r2SCAN with HSE06's shift gives amorphous Ta19.3Si10.8O69.9 (remark: a learned potential made the glass) a calculated optical band gap (Tauc) of 4.96 eV and a n at 633 nm of 1.861.
r2SCAN with HSE06's shift predicts that amorphous Hf95Nb5 oxide (remark: a learned potential made the glass) has a calculated optical band gap (Tauc) of 4.91 eV and a n at 633 nm of 2.117.